[r²SCAN] Rb4Ac3PuO8 in R-3m: magnetic moment on the plutonium atom = 4.45 μ_B